- Sc3Ni2 (P-1), (01-2) surface plane, spin-paired calculation: r2SCAN work function 3.57 eV